compound & symmetry & case & method & remark & ionization potential [eV] & lab value \\
\hline
(010) m-zirconium oxide surface & - & film thickness 7.8 Å & GGA-PBEsol & - & 3.6 & - \\
3R-molybdenum diselenide & - & two-dimensional crystal, 3-layer stack & PBE0@PBE & doubtful & 5.5 & - \\
wurtzite AlSb & P63mc & (11-20) surface, 8.7 Å film & r²SCAN & - & 5.3 & AlSb (phase not stated): ionisation energy 5.22 eV (photothreshold) \\
ordered In$_{0.75}$Ga$_{0.25}$Te$_{0.5}$Se$_{0.5}$ & Cm & two-dimensional crystal, 2-layer stack & PBE0@PBE & doubtful & 5.9 & - \\
theta-Al2O3 & C2/m & (100) surface, 17.2 Å film & GGA-PBEsol & - & 6.9 & - \\
geikielite (MgTiO3) & R-3 & (0001) surface, 13.9 Å film & GGA-PBEsol & - & 5.9 & - \\
Cs$_{2}$SnCl$_{6}$ (cesium hexachlorostannate(IV)) & Fm$\bar{3}$m & (111) surface, film thickness 17.3 Å & GGA-PBEsol & - & 6.8 & - \\
(11$\bar{2}$0) ordered Cd$_{0.5}$Zn$_{0.5}$O surface & R3m & film thickness 8.4 Å & GGA-PBEsol & - & 5.7 & - \\